Computed values

Calculations on a neutral Tl vacancy in a sheet of RuTlOCl4 (supercell of 28 atoms) with r²SCAN+SOC yield a density of states within about 0.4 eV of the Fermi level of 0.443 states/eV per atom.